compound & theory & remark & pKa value at 25 °C \\
\hline
VO$_2$(H$_2$O)$_4$+ = VO(OH)$_3$ + 2 H$_2$O + H+ (aqueous) & ωB97M-V/C-PCM//B3LYP-D4 with no outer waters and a literature proton hydration energy & the same calculation in ωB97M-V/SMD missed its lab check & -13.6 \\